Computed values

AlN:B (layered hexagonal, planarity enforced, 8.33% of cation sites, adjacent (0001) planes filled sequentially), stress-free, Al44B4N48 cell by r²SCAN+rVV10 → mean Bader charge of Al 2.52 e, mean Bader charge of B 2.22 e, mean Bader charge of N -2.50 e
Al<sub>0.67</sub>Sc<sub>0.33</sub>N (wurtzite), Ca content 8.33% and Hf content 8.33% of cation sites, stress-free, one quasi-random Al24Sc16Hf4Ca4N48 cell by r²SCAN+rVV10 → mean Bader charge of Al 2.49 e, mean Bader charge of Sc 1.88 e, mean Bader charge of Hf 2.32 e, mean Bader charge of Ca 1.43 e, mean Bader charge of N -2.18 e
AlN (wurtzite), Li content 8.33% and Ta content 8.33% of cation sites, stress-free, one quasi-random Al40Li4Ta4N48 cell by r²SCAN+rVV10 → mean Bader charge of Al 2.50 e, mean Bader charge of Li 0.87 e, mean Bader charge of Ta 2.53 e, mean Bader charge of N -2.37 e
Y-substituted Al<sub>0.75</sub>Sc<sub>0.25</sub>N in the zinc blende structure, with an Y cation site fraction of 12.5%, stress-free, one quasi-random Al30Sc12Y6N48 cell by r²SCAN+rVV10 → mean Bader charge of Al 2.48 e, mean Bader charge of Sc 1.86 e, mean Bader charge of Y 1.94 e, mean Bader charge of N -2.26 e
monoclinic P21/c phase of HfO<sub>2</sub> with 6.25 cat.% Al, a compensating O-vacancy site fraction of 1.56% and an uncompensated one of 1.56%, stress-free, one quasi-random Hf30Al2O62 cell by r²SCAN+rVV10 → mean Bader charge of Al 2.59 e, mean Bader charge of Hf 2.68 e, mean Bader charge of O -1.38 e
polar orthorhombic (Pca21) Hf0.5Zr0.5O2 with Al on 6.25% of the cation sites and compensating vacancies on 1.56% of the O sites, (001) film at +1% biaxial strain, one quasi-random Hf15Zr15Al2O63 cell by r²SCAN+rVV10 → mean Bader charge of Al 2.59 e, mean Bader charge of Hf 2.73 e, mean Bader charge of Zr 2.69 e, mean Bader charge of O -1.37 e
rs-Al<sub>0.67</sub>Sc<sub>0.33</sub>N with 12.5 cation% In, stress-free, one quasi-random Al26Sc16In6N48 cell by r²SCAN+rVV10 → mean Bader charge of Al 2.52 e, mean Bader charge of Sc 1.90 e, mean Bader charge of In 1.66 e, mean Bader charge of N -2.21 e
AlN (wurtzite), Zn content 16.7% and Si content 16.7% of cation sites, (0001) film at +1% biaxial strain, one quasi-random Al32Zn8Si8N48 cell by r²SCAN+rVV10 → mean Bader charge of Al 2.50 e, mean Bader charge of Zn 1.11 e, mean Bader charge of Si 3.14 e, mean Bader charge of N -2.37 e